{"formula": "InGaZnO₄ in a low-density amorphous state at 5.24 g/cm³", "case": "In atom (bonded to 5 O; 3.89 Å from the defect) at interstitial H (charge -1; as H on metal; nearest metals Ga at 1.6 Å, Ga at 2.5 Å, In at 2.7 Å, Ga at 3.2 Å and Ga at 3.8 Å)", "xc": "DFT (r2SCAN)", "remark": "not checked against measurements; a learned potential made the glass; usually not the lowest form at this charge; without the cell's charged background, about 0.2 eV higher per unit of positive charge; with the core hole its sign may differ", "initial-state In 1s binding-energy shift (relative to its element's mean in the defect-free film) [eV]": 0.20, "initial-state In 1s binding-energy shift (relative to the same atom without the defect) [eV]": -0.07}